Simulation summary

Compound	Symmetry	System	Method	ΔE_f [eV]
La₂Mg₁₆Ag	R3m, no. 160	V_Mg⁰, Mg-rich growth, Wyckoff site 9b at x = 0.17, y = 0.83, z = 0.85	DFT-r2SCAN	0.97